Calculated properties

| compound | symmetry | system | method | remark | result |
|---|---|---|---|---|---|
| magnesia (MgO) | - | nitrogen-vacancy pair (N_O–V_O), charge +2, spin 1/2, about C2 symmetry, nucleus: Mg with 4 O at 1.96 to 2.09 Å and 1 N at 2.07 Å, 2.07 Å from the atom with the most spin, mean of 2 alike | r²SCAN on HSE06 geometries | the isotropic part lacks core polarization | isotropic HFCC of magnesium-25 4.37 MHz; b(²⁵Mg) = (A∥ − a)/2 -0.20 MHz |
| adsorbed Mg 5-mer on clean rutile-type TiO2(110) | - | most stable structure that is 3D or stands on the surface | r²SCAN+rVV10 | depends on the slab's thickness | shortest Mg-Mg distance in the cluster 2.93 Å; min. distance to a surface oxygen atom 2.01 Å; cluster net spin magnetic moment from Hirshfeld analysis 0.0 μ_B; cluster–substrate binding energy excluding the relaxation of the detached cluster (positive = bound) 10.00 eV |
| amorphous 4:1:1 indium-gallium-zinc oxide | - | O atom (bonded to 2 In and 1 Ga; 3.89 Å from the defect) at interstitial H (charge -1; as H on metal; nearest metals Zn at 1.8 Å, In at 1.8 Å, Zn at 3.2 Å, Ga at 3.4 Å and Ga at 3.7 Å) | r²SCAN | such values missed their lab check; a learned potential made the glass; usually not the lowest form at this charge; includes a lasting rearrangement of the glass | ¹⁷O QCC (C_Q) 5.42 MHz; electric field gradient asymmetry parameter 0.07 |
| third reaction intermediate for HF-induced rupture of the Si-N bond in a SiF3-NHSi(NH2)3 cluster representing silicon nitride, in aqueous solution | - | 3 further explicit waters, etchant at 1 mol/L, associative path; at this point: adduct | B3LYP-D4/C-PCM | - | Si-N bond distance (bond to the leaving group) 2.041 Å; internuclear separation R(Si–O) of the new bond 1.758 Å; angle between the newly bound group and the leaving group at the reaction center 88 deg |
| ruthenium aluminide (RuAl) | Pm-3m, No. 221 | Ge randomly substituted for Al, 12% of Al sites, equivalent to 6.1 per 100 total lattice sites | GGA-PBEsol | - | theoretical density 8.40 g/cm3; volume change relative to the perfect crystal with the same number of lattice sites (uncertainty at least 0.5 percentage points) 0.2 % |
| α-Al2O3(0001), hydroxylated, 15.3 bridging OH groups/nm² | - | reaction O-H* + Mn(EtCp)2 → O-Mn(EtCp)* + EtCpH (first ligand exchange), slab model with a 1.37 nm² lateral cell | r²SCAN+rVV10 | crowded by its periodic images | Bader charge of the reacting H atom at the transition state 0.45 e; Bader charge of the reacting Mn atom at the transition state 1.41 e |
| bare CoSi2(111), ending in a Si-Co-Si trilayer | - | surface Co atom (bonded to 6 Si, and to Cl and W of the adsorbate; 0.5 Å below the adsorbate-free surface's top heavy atom) beside reacted WOCl4 (split into Cl2OW (on Co and Si), Cl (on Si) and Cl (on Co and Si)), coverage 0.91 per nm² | r²SCAN+rVV10 | other products may be lower | minimum Co–Si bond length 2.31 Å; maximum Co–Si bond length 2.44 Å; substrate–adsorbate bond distance d(Co–Cl) 2.40 Å; substrate–adsorbate bond distance d(Co–W) 2.59 Å |
| the transition state of the gas-phase protolysis TaI5 + HN(CH3)2 → Ta(N(CH3)2)I4 + HI | - | singlet path, step 1 of 2 | ωB97X-D3(BJ) | - | distance between the H and I atoms that become bonded in the reaction 2.24 Å; Mayer bond order (MBO) of the H–I bond created during the reaction 0.42 |
| isolated Br atom on unsupported graphene with a DV defect | - | - | r²SCAN+rVV10 | r2SCAN+rVV10 missed the one such barrier measured; bonds of the sheet break open | relative energy ΔE at the permeation TS (vs. free atom) 0.81 eV; energy at the through-sheet transition state with respect to half a Br2 molecule 1.97 eV; energy at the transition state for passing through, with respect to adsorption on the pristine sheet 1.55 eV |
| pristine Rh(111) | - | C atom (in CH3; bonded to 3 H, and to 2 Rh of the surface) of the adsorbed product of the step OMe* → O* + CH3* (earlier: OMe is adsorbed alone), adsorbed at an areal density of 1.01/nm² | RPBE ΔSCF on r²SCAN+rVV10 geometries | not checked against measurements; the product may have lower forms | core-level C 1s binding-energy shift (relative to C bonded to 3 H and O in gaseous MeOH, after adding the adsorbate-free surface's work function) -3.94 eV |
| reactant-side complex (gas-phase protolysis, ScBr2Cl + HCl → ScBrCl2 + HBr) | - | total electron spin 0 | PBE0-D3(BJ)//ωB97X-D3(BJ) | not checked against measurements | relative enthalpy ΔH at 298 K (isolated reactants taken as zero) -59.1 kJ mol⁻¹ |
| Ti–N bond cleavage in TiF3-NH2 (a cluster model of an oxidized titanium nitride surface) by HF2⁻ in aqueous solution | - | extra explicit waters: 3, etchant: 1 M, path: new group binds to the metal first | LC-ωPBE-D3(BJ)/SMD//B3LYP-D4 | this method missed its lab check; includes the metal's uptake of water; the metal may hold too few waters | ΔG_RC relative to isolated reactants (T = 25 °C) -94.2 kJ mol⁻¹; G_rel of the 1st TS (forming Ti–F bond, 25 °C, zero at separated reactants) -58.5 kJ mol⁻¹; Gibbs free energy change from the separated reactants to the bond-intact intermediate bearing a new non-water ligand on the metal center at 25 °C -118.6 kJ mol⁻¹; Gibbs energy at 25 °C of the second transition state, where the titanium–nitrogen bond breaks, referenced to infinitely separated reactants -67.8 kJ mol⁻¹; ΔG of the product complex vs. separated reactants (25 °C) -144.6 kJ mol⁻¹ |